Simulation summary

PET-OMat-S (machine-learned potential) run on ordered YSc0.5In0.5N2 (No. 65), -1.2% equibiaxial strain in (001) finished: E_strained − E_unstrained = 4.330 meV per atom, average in-plane normal stress (+ tensile, − compressive) = -4.309 GPa
PET-MAD-S 1.6+D3(BJ) (machine-learned potential) run on BSi2As (No. 122), under biaxial strain of +1.5% in the (001) plane, other dimensions fixed finished: E_strained − E_unstrained = 5.377 meV per atom, average in-plane normal stress (+ tensile, − compressive) = 3.504 GPa
HSE06 hybrid DFT run on B2 FeSi, -2% equibiaxial strain in (110) finished: E_strained − E_unstrained = 13.54 meV per atom, average in-plane normal stress (+ tensile, − compressive) = -11.55 GPa
DFT (PBEsol) run on wurtzite GaP, +1.5% equibiaxial strain in (11-20) finished: E_strained − E_unstrained = 4.669 meV per atom, average in-plane normal stress (+ tensile, − compressive) = 2.703 GPa
PET-MAD-S 1.6 (machine-learned potential) run on chalcostibite CuSbS2 (No. 62), -1% equibiaxial strain in (001) finished: E_strained − E_unstrained = 1.246 meV per atom, average in-plane normal stress (+ tensile, − compressive) = -0.963 GPa
optB86b-vdW run on Pd2In3 (No. 164), -1.6% equibiaxial strain in (0001) (remark: doubtful: the k-mesh, or the interpolation on it, may be too coarse) finished: E_strained − E_unstrained = 5.376 meV per atom, average in-plane normal stress (+ tensile, − compressive) = -2.752 GPa
MACE-MPA-0 (machine-learned potential) run on Zr2Al (No. 140), +1.5% uniaxial deformation along [100] finished: E_strained − E_unstrained = 0.006 meV per atom, stress along the uniaxial loading direction (positive for tension) = -0.001 GPa
r2SCAN meta-GGA run on SrIn2O4 (No. 62), -3% equibiaxial strain in (010) (remark: doubtful: two programs disagree under PBEsol) finished: E_strained − E_unstrained = 20.20 meV per atom
GFN1-xTB (tight binding) run on Sn6SiC (P3m1), +0.75% biaxial strain in the (0001) plane finished: E_strained − E_unstrained = 0.693 meV per atom, average in-plane normal stress (+ tensile, − compressive) = 0.462 GPa
TM run on Ca3GaO (No. 221), +0.8% equibiaxial strain in (001) (remark: doubtful: the k-mesh, or the interpolation on it, may be too coarse) finished: E_strained − E_unstrained = 0.152 meV per atom, average in-plane normal stress (+ tensile, − compressive) = 0.378 GPa
revTPSS run on Ba2BeN2 (No. 139), -0.75% uniaxial deformation along [100] finished: E_strained − E_unstrained = 0.317 meV per atom, stress along the uniaxial loading direction (positive for tension) = -0.629 GPa
r2SCAN+D3(BJ) run on In2BiSbS2 (No. 8), -1% uniaxial deformation along [010] finished: E_strained − E_unstrained = 0.544 meV per atom, stress along the uniaxial loading direction (positive for tension) = -0.589 GPa
r2SCAN+rVV10 run on 2H-WTe2 (No. 194), [0001] axis strained by +2%, remaining dimensions unchanged finished: E_strained − E_unstrained = 1.124 meV per atom, stress along the uniaxial loading direction (positive for tension) = 0.712 GPa
r2SCAN meta-GGA run on CuScS2 (No. 122), +1.12% [001]/[110] shear strain finished: E_strained − E_unstrained = 0.172 meV per atom, shear stress = 0.234 GPa
DFT (PBEsol) run on ordered Cs0.5Rb0.5H2N (No. 6), -3% equibiaxial strain in (001) finished: E_strained − E_unstrained = 2.379 meV per atom, average in-plane normal stress (+ tensile, − compressive) = -0.843 GPa
PET-OMat-S (machine-learned potential) run on Sc2SiTe (No. 166), +2% equibiaxial strain in (10-10) finished: E_strained − E_unstrained = 6.632 meV per atom, average in-plane normal stress (+ tensile, − compressive) = 2.248 GPa
r2SCAN+SOC run on Ru2RhNiAl4 (No. 25), [100] axis strained by -3%, remaining dimensions unchanged finished: E_strained − E_unstrained = 13.78 meV per atom, stress along the uniaxial loading direction (positive for tension) = -11.79 GPa
r2SCAN+D4 run on beta-GaS, +0.75% uniaxial deformation along [0001] finished: E_strained − E_unstrained = 0.324 meV per atom, stress along the uniaxial loading direction (positive for tension) = 0.340 GPa
MACE-MPA-0 (machine-learned potential) run on MgAg2SiTe4 (No. 121), -3% equibiaxial strain in (100) finished: E_strained − E_unstrained = 6.537 meV per atom, average in-plane normal stress (+ tensile, − compressive) = -1.085 GPa
BEEF-vdW run on anatase HfO2 (No. 141), [001] axis strained by +2%, remaining dimensions unchanged finished: E_strained − E_unstrained = 3.503 meV per atom, stress along the uniaxial loading direction (positive for tension) = 4.267 GPa
DFT (PBEsol) run on Zn2HgAsI3 (Pm), +2.4% biaxial strain in the (010) plane, other dimensions held finished: E_strained − E_unstrained = 4.420 meV per atom, average in-plane normal stress (+ tensile, − compressive) = 0.825 GPa
PET-OMat-S (machine-learned potential) run on Y2CN2O2 (P63/mmc), +2.25% uniaxial strain along [0001] finished: E_strained − E_unstrained = 3.890 meV per atom, stress along the uniaxial loading direction (positive for tension) = 3.916 GPa
r2SCAN meta-GGA run on NaCuHgSnSe4 (No. 82), under biaxial strain of +2.4% in the (110) plane, other dimensions fixed finished: E_strained − E_unstrained = 9.616 meV per atom, average in-plane normal stress (+ tensile, − compressive) = 2.216 GPa
r2SCAN meta-GGA run on rhombohedral LaAlO3 (R-3c), -1% uniaxial strain along [11-20] finished: E_strained − E_unstrained = 0.824 meV per atom, stress along the uniaxial loading direction (positive for tension) = -2.598 GPa